Calculated properties

## Pt8InAl2 [#12]
r2SCAN results
interband ε_2 at 3 eV: 12
interband ε_2 at 5 eV: 6.4

## NbGa [#63]
r2SCAN results
interband ε_2 at 0.5 eV: 57
interband ε_2 at 0.75 eV: 46
interband ε_2 at 1 eV: 36
interband ε_2 at 1.25 eV: 29
interband ε_2 at 1.5 eV: 25
interband ε_2 at 2 eV: 20

## ScZrGa6 [P4/mmm]
r2SCAN results
interband ε_2 at 3 eV: 16
interband ε_2 at 5 eV: 12

## VFeCu [#63]
r2SCAN results
interband ε_2 at 0.5 eV: 51
interband ε_2 at 0.75 eV: 44
interband ε_2 at 1 eV: 33
interband ε_2 at 1.25 eV: 30
interband ε_2 at 1.5 eV: 26
interband ε_2 at 2 eV: 20